Calculated properties

At the r2SCAN, initial state alone level, rhombohedral Ba₂Pt [#166] (element: Pt) shows a mean initial-state estimate of the Pt 4f7/2 binding energy of 70.50 eV and a range of the initial-state estimates of Pt 4f7/2 over the sites of 0.00 eV.